First-principles data

When gaseous NBr2 (name: nitrogen dibromide) is calculated with ωB97M-V//ωB97X-D3(BJ), the Br 4p share of the extra electron's orbital in the fragmented anion is 93 %, the N 2p share of the extra electron's orbital in the fragmented anion is 4 % and the root-mean-square radius of the extra electron's orbital in the fragmented anion is 1.7 Å.